Simulation summary

compound & case & theory & remark & desorption energy of the gaseous product [eV] \\
\hline
Cl-passivated Si(001)-(2×1) & reaction P(SiH3)3(g) + Cl* → P(SiH3)2* + SiH3Cl(g) (exchange with a surface group; the two bonds swap partners) at a surface Ge atom next to Ge, 2.36 nm² cell & r²SCAN+rVV10 & not checked against measurements; includes a rearrangement after desorption & -0.34 \\
Ru(0001) at a terrace loading of 8.9 F/nm² & etch step *RuO + *F → RuOF(g) (the Ru is an adatom, and takes F from the terrace), 1.01 nm² cell & RPBE//r²SCAN+rVV10 & not checked against measurements; a structure isn't fully relaxed; its electronic state is in doubt; the open-shell product is less sure & 3.20 \\